We ran RPBE on the (110) surface of FeCo3 (space group Fm-3m) (remark: on (110), next to Co) and found that its RPBE energy barrier for H₂ dissociation from the molecularly adsorbed state is 0.11 eV and its ETS for H₂ dissociation in RPBE is -0.05 eV. When a (0001)-oriented alpha-ditantalum carbide surface is calculated with RPBE (remark: on (0001), next to Ta), the RPBE energy barrier for H₂ dissociation from the molecularly adsorbed state is 0.10 eV, the ETS for H₂ dissociation in RPBE is -0.30 eV and the final-state energy EFS for H₂ dissociation (adjacent fragments, RPBE) is -2.03 eV.